According to DFT (r2SCAN), Hf₅In₃P (P6₃/mcm, No. 193) has an electrons per atom (filled shells, P 3p) of 3.6 and a band centre from the Fermi level (filled shells, P 3p) of -4.37 eV.
According to DFT (r2SCAN), AgNp₃O₁₂Tl₂ (R3̄m, No. 166) has an electron density of states mass of 18 m_e, an effective density of conduction states at 300 K of 2e+21 per cm³, a distance to the next conduction band of 0.01 eV, a hole mass of 3.6 m_e, a hole density of states mass of 4.8 m_e and an effective density of valence states at 300 K of 2.7e+20 per cm³.